Calculated properties

When the initial uptake of (cyclopentadienyl)tris(dimethylamido)hafnium with no inhibitor on TiN(111), with a full layer of NH in the places of the next N versus amorphous SiO2 with 4.1 OH per nm² (under 10 Pa of precursor) is calculated with transition-state theory on rev-vdW-DF2//r2SCAN+rVV10 (no better than guessing on published processes) (remark: this method missed its lab check on sticking probabilities; first steps on ideal surfaces, not a film's selectivity; one patch of a glass that a learned potential made; the slab has a lower form; this approach missed its lab check on selectivity; uptake on NH-covered TiN may be too high), the lg of the NH-covered TiN/SiO2 uptake rate ratio at 150 °C is -22.4, the lg of the NH-covered TiN/SiO2 uptake rate ratio at 250 °C is -19.9 and the lg of the NH-covered TiN/SiO2 uptake rate ratio at 350 °C is -18.2.